Calculated properties

Task: estimate the r2SCAN+rVV10 result for KGdTe4 (P4/nbm) (absolute temperature 300 K).
Answer: median vg of heat-carrying phonons along the κ_max direction 1.5 km/s and median lifetime of heat-carrying phonons along the direction of highest thermal conductivity 9.7 ps

Task: estimate the r2SCAN + spin-orbit coupling result for holes in Ba3Ga2HfO8 (P-3m1) (remark: The holes are so heavy that they may hop rather than move in bands, which the calculation assumes).
Answer: maximum S²σ/τ at 300 K 9.4 ×10¹⁰ W/(m K² s), maximum S²σ/τ at 600 K 10 ×10¹⁰ W/(m K² s) and maximum S²σ/τ at 900 K 11 ×10¹⁰ W/(m K² s)

Q: What does HSE06 + spin-orbit coupling give for conduction-band electrons in Cs2HfI6 (Fm-3m)?
A: The Seebeck coefficient (1e+18 cm⁻³ doping, 300 K) is -670 μV K⁻¹, the Seebeck coefficient (1e+19 cm⁻³ doping, 300 K) is -472 μV K⁻¹, the Seebeck coefficient (1e+20 cm⁻³ doping, 300 K) is -276 μV K⁻¹ and the Seebeck coefficient (1e+21 cm⁻³ doping, 300 K) is -90 μV K⁻¹.

Task: estimate the r2SCAN meta-GGA result for Ag2P2O7 (C2/c) (at 300 K).
Answer: frequency ω at which the normalized cumulative κL of 100 nm grains reaches 50% 56 cm-1 and frequency ω at which the normalized cumulative κL of 100 nm grains reaches 90% 207 cm-1

Q: What does r2SCAN meta-GGA give for CdZn3Se4 (P-43m)?
A: The highest polar LO phonon frequency is 237 cm-1.

Task: estimate the r2SCAN meta-GGA result for Sr3RuO6 (R-3).
Answer: formation energy -2.31 eV/atom

Task: estimate the r2SCAN + spin-orbit coupling result for electrons in AgZn2GaSe4 (I-42m).
Answer: maximum S²σ/τ at 300 K 1.3 ×10¹⁰ W/(m K² s), maximum S²σ/τ at 600 K 3.6 ×10¹⁰ W/(m K² s) and maximum S²σ/τ at 900 K 6.5 ×10¹⁰ W/(m K² s)

Q: What does r2SCAN+rVV10 give for GaAlS3 (Cmc2_1) (remark: without LO-TO splitting)?
A: The top zone-centre optical mode is 428 cm-1.